Calculated properties

At the r²SCAN+rVV10 level, orthorhombic FrAuPuSe3 [Cmcm] shows a mean Bader effective charge QB of Fr of 0.81 e, a mean Bader effective charge QB of Au of -0.14 e, a mean Bader effective charge QB of Pu of 1.79 e and a mean Bader effective charge QB of Se of -0.82 e. At the r2SCAN level, orthorhombic Y6PdZn5 [Immm] shows a mean Bader effective charge QB of Y of 1.51 e, a mean Bader effective charge QB of Pd of -1.99 e and a mean Bader effective charge QB of Zn of -1.42 e. At the r2SCAN level, tetragonal Cs2Th(AsO4)2 [I41/amd] shows a mean Bader effective charge QB of Cs of 0.90 e, a mean Bader effective charge QB of Th of 2.91 e, a mean Bader effective charge QB of As of 2.81 e and a mean Bader effective charge QB of O of -1.29 e. According to r2SCAN, cubic Gd3Sb5O12 [I-43m] has a mean Bader effective charge QB of Gd of 2.21 e, a mean Bader effective charge QB of Sb of 1.90 e and a mean Bader effective charge QB of O of -1.34 e.